compound & space group & method & mass-specific isochoric heat capacity at 298 K [J/g·K] \\
\hline
Cr$_{3}$BO$_{6}$ & Pnma, no. 62 & r2SCAN+U & 0.603 \\